First-principles data

IrRh4 [I4/m]
functional: vdW-DF3-opt2
E_form: -0.01 eV per atom

Zr6AlGa2N3 [C2/m]
functional: PET-MAD-S 1.6 (machine-learned potential)
volume per atom: 16.2 A^3/atom

GeCO4 [I-4]
functional: G0W0+BSE
lowest direct exciton binding energy: 1.643 eV
photon energy of the first optically allowed exciton resonance: 7.545 eV
strong-absorption onset (α = 10 μm⁻¹): 7.423 eV
reflectance (589 nm): 6.878 %
real refractive index (589 nm): 1.711
real refractive index (193 nm): 1.990

CuNiAgIn [Pmm2]
functional: DFT (PBEsol)
DOS near E_F (about ±0.2 eV): 0.445 states/eV per atom